Simulation summary

[DFT-PBEsol] CoFe2Ni2 (space group R-3m), (10-11) facet, 6.4 Å thick film: work function = 4.7 eV
[WC] In4PtSr (space group Cmcm), (110) facet, 13.2 Å thick film: work function = 3.2 eV
[HISS] GePt2SrZn (space group I-4m2), (100) facet, 6.5 Å thick film: work function = 3.9 eV
[DFT-HSE06] Co2Si2Y (space group I4/mmm), (100) facet, 11.5 Å thick film: work function = 4.2 eV
[DFT-PBEsol] Ca2MgPt2 (space group Immm), (100) facet, 4.3 Å thick film: work function = 3.3 eV
[r2SCAN+D3(BJ)-ATM+SOC] Pt8V (space group I4/mmm), (110) facet, 17.6 Å thick film: work function = 5.4 eV
[r2SCAN+rVV10] Se2SnTe4W2, freestanding sheet (remark: doubtful): work function = 5.0 eV
[DFT-PBEsol] CaGaScZn, slab model of the (110) surface, ≈7 Å thick, Ca → La substitution at the outermost Ca sites: work function = 3.3 eV
[DFT-PBEsol] C4Cr2NbTa (space group R-3m), (11-20) facet, 6.1 Å thick film: work function = 4.5 eV
[DFT-PBEsol] AuMgSr2 (space group P4/mmm), (110) facet, 10.8 Å thick film: work function = 2.7 eV
[DFT (LDA)] BiSe5Y6 (space group C2/m), (010) facet, 12.3 Å thick film: work function = 3.1 eV
[HISS] CrV8 (space group I4/mmm), (101) facet, 5.6 Å thick film: work function = 3.6 eV
[HISS+SOC] YHfP2 (space group R-3m), (11-20) surface, 7.6 Å film: work function = 3.6 eV
[r2SCAN+D3(BJ)] NbV3Te8 (space group R-3m), sheet, 1 layer (remark: doubtful: the cells may differ in a second way, such as a distortion that only some of them made, so their differences needn't come from the stated change): work function = 4.8 eV
[PBEsol+D3(BJ)] AlBaGa (space group P-6m2), (11-20) facet, 8.9 Å thick film: work function = 3.0 eV
[vdW-DF-cx] FeRuScZr (space group F-43m), (110) facet, 11.1 Å thick film: work function = 4.2 eV
[HSE12s+SOC] AuBaSc (space group P4/nmm), (100) facet, 7.2 Å thick film: work function = 2.5 eV
[DFT-r2SCAN] Al3Ni2Ru3Ti2 (space group C2/m), (110) facet, 8.0 Å thick film: work function = 4.5 eV
[DFT-PBEsol] Al3Ga7 (space group C2/m), (110) facet, 11.5 Å thick film: work function = 4.3 eV
[DFT (LDA)] CuGaY2, slab model of the (110) surface, with a thickness of about 7 Å: work function = 3.9 eV
[HISS] GeNi6Zn2, slab model of the (10-10) surface, ≈12-Å-thick layer with the outermost Ni substituted by Au, indices in the ordered crystal's lattice basis: work function = 5.0 eV
[DFT-r2SCAN] As5HfLa4 (space group I4), (100) facet, 14.1 Å thick film: work function = 3.2 eV
[DFT-PBEsol] AgTi, slab model of the (101) surface, ≈14 Å thick, Ag → Au substitution at the outermost Ag sites: work function = 4.5 eV
[DFT-PBEsol] Ge2C (space group I41/amd), (110) surface, 7.4 Å film: work function = 5.1 eV